First-principles data

Compound & Space group & System & Functional & Remark & Result \\
\hline
molybdenite (MoS$_2$) & P6$_3$/mmc & O$_{S}$-O$_{S}$, 2H polytype, at the measured lattice, charge 0, atom: S with 3 Mo at 2.39 to 2.41 Å, 5.5 Å from the defect & HSE06 ΔSCF on r2SCAN geometries & such values missed their lab check, which had only other elements & S 2p core-level shift relative to the perfect crystal 0.06 eV \\
c-Si & - & S$_{Si}$-Sn$_{Si}$, charge +2, atom: S with 3 Si at 2.38 to 2.39 Å and 1 Sn at 2.69 Å, part of the defect & PBEsol ΔSCF on r2SCAN geometries & such values missed their lab check, which had only other elements; one k-point can split like atoms by about 0.3 eV; less sure, as charge may have moved towards the hole & S 2p core-level shift with respect to S_Si in the 0 charge state 1.09 eV \\
tungstenite (WS$_2$) & P6$_3$/mmc & C$_{S}$, 2H polytype, at the measured lattice, charge -2, atom: S with 3 W at 2.42 to 2.43 Å and 1 C at 2.80 Å, 2.8 Å from the defect & HSE06 ΔSCF on r2SCAN geometries & such values missed their lab check, which had only other elements & S 2p core-level shift relative to the perfect crystal -1.30 eV \\